Simulation summary

compound, space group, system, theory, remark, result
platinum nickel arsenide Pt5NiAs, P4/mmm, -, HSE12s, -, calculated energy gap 0.00 eV
barium tantalum sulfide BaTa2S6, C2/m, -, rSCAN, -, calculated energy gap 1.48 eV
CuCo intermetallic, Pmma, -, GGA-PBEsol, -, V/N 10.9 Å³/atom
Sr2SeI2, P-3m1, at the lattice parameters of Sr2TeI2, LDA, -, calculated minimum direct energy gap 2.887 eV
Cs2HfClBr5, I4mm, -, r²SCAN, -, V/N 35.9 Å³/atom
scandium lithium oxide ScLiO2, P63/mmc, -, AM05, -, calculated minimum direct energy gap 3.838 eV
palladium silicide PdSi, P63/mmc, under an applied pressure of 3 GPa, r²SCAN, -, B_0 175 GPa
Co7Al, Fm-3m, +1.6% biaxial strain in the (001) plane, SevenNet-l3i5 (machine-learned potential), -, strain energy per atom 1.914 meV atom⁻¹; average in-plane stress (tensile positive) 1.631 GPa
CTe2, Pa-3, -, HSE06+D3, -, volumetric mass density 3.724 g/cm^3; average nearest-neighbor distance ⟨d_NN⟩ 1.896 Å; average first-shell bond length around the Te site 1.896 Å
tantalum iron boride TaFe2B4, Immm, -, r²SCAN, -, density of states within about 0.2 eV of the Fermi energy 0.359 states/eV per atom; degree of spin polarisation around E_F -47.62 %; maximum spin magnetic moment on a single atom 1.333 μB
niobium lead arsenide NbPbAs, P4/nmm, -, PBEsol+DMFT, -, maximum long-time d-shell magnetic moment in the paramagnetic phase 0.153 μB; largest instantaneous d-shell magnetic moment 1.766 μB; mass enhancement m*/m 1.115
NaHSe, P21/m, +1.5% shear strain between [001] and [010], r²SCAN, doubtful, direction-averaged hole mass m_h (harmonic mean) 0.754 m_e